DFT results

Q: What does r²SCAN give for Zr4Ta2Ga3C3 [C2/c]?
A: The ρλ figure of merit along the worst transport axis is 34.5 ×10⁻¹⁶ Ω m².

Task: estimate the r2SCAN+rVV10 result for TlAgSbBr5 [C2/c].
Answer: mean Bader basin volume V_Bader of Tl 32.2 Å^3, mean Bader basin volume V_Bader of Ag 23.6 Å^3, mean Bader basin volume V_Bader of Sb 20.7 Å^3 and mean Bader basin volume V_Bader of Br 36.5 Å^3

Task: estimate the r²SCAN result for Co4Ni8Pt [C2/m].
Answer: second-order elastic constant C46 -8.7 GPa

Task: estimate the r²SCAN result for Sr3Al2(SeO3)6 [R-3c].
Answer: principal component of the electric field gradient at the strontium site -6.70 ×10²¹ V/m², strontium electric field gradient (EFG) asymmetry parameter 0.84, abs(C_Q) for Sr 49.4 MHz, frequency of the uppermost Sr NQR line 7.74 MHz, principal component of the electric field gradient at the selenium site -36.6 ×10²¹ V/m² and selenium electric field gradient (EFG) asymmetry parameter 0.14

Task: estimate the r2SCAN+rVV10 shifted to the HSE06 gap result for Cs2PuI5Cl [I4mm].
Answer: calculated offset of the absorption onset above the band gap 0.20 eV, direct absorption edge (α = 10 μm⁻¹) 1.69 eV, direct absorption coefficient at 589 nm 9.5 per μm and ideal solar cell efficiency for a 0.5 μm thick absorber with direct absorption only 27.8 %

Task: estimate the r²SCAN result for NbReSi [P-62m].
Answer: mean Bader basin volume V_Bader of Nb 13.0 Å^3, mean Bader basin volume V_Bader of Re 18.2 Å^3 and mean Bader basin volume V_Bader of Si 13.4 Å^3

Q: What does r2SCAN+U give for Cr2VO6 [Pbcn]?
A: The density of states at the Fermi energy is 0.076 per eV per atom.

Q: What does r²SCAN give for Fe2Ni6Ga [C2/m]?
A: The formation energy from the elements is -0.15 eV per atom.